rev-vdW-DF2 gives AlI₃ on Al-terminated γ-TiAl(110) with 8.8 Cl nm⁻² preadsorbed (1.37 nm² cell) (remark: the surface itself rearranges; the layer rearranges into a higher form than its reference, and a lower one may exist; the layer has a lower arrangement that the search missed; the search may have missed a lower arrangement of the layer; may include a further rebuilding of the surface; the layer is metastable) a d(I_ads–Al_surf), shortest of 2.73 Å and a largest Al-I bond length inside the adsorbate of 2.69 Å.